r2SCAN predicts that AgCd2GaO4 (Aem2) has a volume of 15.0 Å³/atom.

PBEsol gives MgIrSn2 (Cmcm) a volume of 20.2 Å³/atom.